Computed values

When Co2Ni7 [P-31m, trigonal] is calculated with LDA (VWN), the magnetization M is 0.84 μ_B/atom.
When LuHfZr2N4 [P2/m, monoclinic] is calculated with r2SCAN meta-GGA, the bulk modulus K is 248 GPa.
When U2CoS5 [C2/c, monoclinic] is calculated with MS-PBEl, the magnetization M is 0.62 μ_B/atom.
When Mn4Pt2CuAg [C222, orthorhombic] is calculated with DFT (PBEsol), the largest Ag–ligand distance in the first coordination shell is 2.724 Å.